r2SCAN ΔSCF on r2SCAN+rVV10 geometries gives a C atom (in a molecule with no bond to the surface; bonded to 3 H and Si; one of 3 alike) of intact adsorbed SiMe3F on amorphous SiO2 surface with OH at an areal density of 4.1 nm⁻² (surface coverage 0.69 nm⁻²) (remark: not checked against measurements; one small patch, and a learned potential made the glass; the surface is metastable, as it has a lower form) a core-level C 1s binding-energy shift (relative to C bonded to 3 H and Si in gaseous SiMe3F) of -0.80 eV, an initial-state part of the C 1s shift (relative to C bonded to 3 H and Si in gaseous SiMe3F) of 0.02 eV and a final-state (screening) part of the C 1s shift (relative to C bonded to 3 H and Si in gaseous SiMe3F) of -0.82 eV.

r2SCAN meta-GGA gives an O atom (of a hydroxyl; neighbours Ga at 1.89 Å (which has 4 O), In at 2.35 Å (6 O), Zn at 2.38 Å (5 O); H at 0.970 Å; 0.97 Å from the defect) at interstitial H (charge +1; as a hydroxyl; nearest metals Ga at 2.4 Å, In at 2.7 Å, Ga at 3.0 Å, Zn at 3.1 Å and Ga at 3.4 Å) in amorphous multicomponent oxide with In, Ga and Zn cations in a mole ratio of 1:4:1 (remark: such values missed their lab check; a learned potential made the glass; the sign means little, as η is near 1) a C_Q (e²qQ/h) of ¹⁷O of -6.32 MHz and a quadrupolar asymmetry of 0.93.